* PdAl2 (space group Pnma, orthorhombic): HISS N(E) within ~0.4 eV of E_F 0.167 states/eV per atom
* Y8As3Te4S (space group R-3m, rhombohedral), S_Te^{0} defect (site 1 of 2), 32 atoms/cell: r²SCAN+SOC N(E) within ~0.4 eV of E_F 0.372 states/eV per atom
* AgAu3Cu2Sn2 (space group Pm, monoclinic): HISS N(E) within ~0.4 eV of E_F 0.253 states/eV per atom
* TaMn3 (space group P3m1, trigonal), V_Ta^{0} defect (next to 12 Mn and 4 Ta), 36 atoms/cell: SOGGA (remark: not the ground state; doubtful: the cells may be in different spin or electronic states, so their differences needn't come from the stated change) N(E) within ~0.4 eV of E_F 1.391 states/eV per atom, spin polarisation of the electronic states near the Fermi level 1.84 %, total spin moment per cell 14.86 μ_B
* CoNi2Sn4 (space group R-3m, rhombohedral), Al_Ni defect, dopant: Al, 12.5%: mTASK N(E) within ~0.4 eV of E_F 0.461 states/eV per atom
* Yb2Pd2In (space group P4/mbm): PBEsol N(E) within ~0.4 eV of E_F 0.361 states/eV per atom
* Mn3Pd12Sb (space group P4/mmm), neutral Mn vacancy (site 1 of 2), 32-atom cell: r2SCAN N(E) within ~0.4 eV of E_F 0.710 states/eV per atom, spin polarisation of the electronic states near the Fermi level -10.63 %, total spin moment per cell 26.06 μ_B, highest spin magnetic moment among all atomic sites 4.316 μ_B
* HfSTe, Br_S defect in a sheet, dopant: Br, 8.33%: PBEsol N(E) within ~0.4 eV of E_F 0.245 states/eV per atom
* BaPdN (space group P42/mmc), neutral N vacancy, 24-atom cell: r2SCAN N(E) within ~0.4 eV of E_F 0.520 states/eV per atom
* Rh16PbGe11Si4 (space group Cm, monoclinic): LAK N(E) within ~0.4 eV of E_F 0.404 states/eV per atom
* Y2IrRh (space group P4/mmm), Au substituting for Rh, 1 in 8: HSEsol N(E) within ~0.4 eV of E_F 0.351 states/eV per atom
* AgCu2Cl4 (space group P-42m, tetragonal), Zn_Cu defect, 1-in-8 replacement: HSE06 (remark: doubtful: the cells may be in different spin or electronic states, so their differences needn't come from the stated change) N(E) within ~0.4 eV of E_F 0.133 states/eV per atom, spin polarisation of the electronic states near the Fermi level -74.73 %, highest spin magnetic moment among all atomic sites 0.584 μ_B
* PdAu5In2 (space group Pbam, orthorhombic): r²SCAN+SOC N(E) within ~0.4 eV of E_F 0.356 states/eV per atom
* MgHfZn11 (space group P-1), Al substituting for Zn (next to 10 Zn), 1 in 22: r²SCAN+SOC N(E) within ~0.4 eV of E_F 0.216 states/eV per atom
* Ti2Ir6B (space group P4/mmm, tetragonal), V_Ir^{0} defect (13-fold site), 36 atoms/cell: r2SCAN N(E) within ~0.4 eV of E_F 0.383 states/eV per atom
* SrPt5 (space group P6/mmm), Al substituting for Pt (6-fold site), 1 in 30: r2SCAN N(E) within ~0.4 eV of E_F 0.635 states/eV per atom
* Ce2InGe2 (space group P4/mbm), neutral Ce vacancy, 30-atom cell: PBEsol N(E) within ~0.4 eV of E_F 3.150 states/eV per atom, spin polarisation of the electronic states near the Fermi level 47.85 %, highest spin magnetic moment among all atomic sites 0.569 μ_B
* Sr2MgGa3Sn4 (space group P-4m2, tetragonal): r²SCAN+SOC N(E) within ~0.4 eV of E_F 0.324 states/eV per atom
* Mg3Hf2 (space group R-3m, rhombohedral): r2SCAN N(E) within ~0.4 eV of E_F 0.581 states/eV per atom
* Y3N2 (space group R-3m, rhombohedral): HSE12s N(E) within ~0.4 eV of E_F 0.517 states/eV per atom
* Rb2LiVBr6 (space group P-3m1, trigonal), v_Br^{0} defect, 30 atoms/cell: PBEsol N(E) within ~0.4 eV of E_F 0.400 states/eV per atom, spin polarisation of the electronic states near the Fermi level 100 %, total spin moment per cell 7 μ_B, highest spin magnetic moment among all atomic sites 2.104 μ_B
* CaAuAl2 (space group Cmcm, orthorhombic), Zn_Al defect, 1-in-16 replacement: r2SCAN N(E) within ~0.4 eV of E_F 0.319 states/eV per atom
* Sc8Bi3AsTe4 (space group R-3m), I substituting for Te (site 1 of 2), 1 in 8: PBEsol N(E) within ~0.4 eV of E_F 0.524 states/eV per atom
* Ti6V2CN3 (space group Cm, monoclinic), P_N defect (site 2 of 3), dopant: P, 16.7%: BEEF-vdW N(E) within ~0.4 eV of E_F 0.695 states/eV per atom